Computed values

* Cs2SnICl3 [I4mm]: r2SCAN + spin-orbit coupling valence spin splitting 0.00 meV, valence spin splitting coefficient α 0.07 eV Å, conduction spin splitting 0.00 meV
* ScZrZn4 [F-43m]: DFT (r2SCAN) absorption of a small sphere in water (400 to 700 nm) 23 μm²/μm³, absorption of a small sphere in water (700 to 1350 nm) 4.4 μm²/μm³